At the PBE level, a (11-20)-oriented surface of rhombohedral elemental antimony (d_slab = 4.4 Å) shows a work function Φ of 4.37 eV. As measured, Sb (R-3m) has a work function of 4.55 eV (polycrystal, preferred literature value). At the PET-OMat-S (machine-learned potential) level, a (0 1 0)-oriented surface of tantalum tungsten molybdenum silicide (TaWMo2Si8) (Cmm2, #35) (d_slab = 7.9 Å) shows a γ_surf of 2.10 J/m².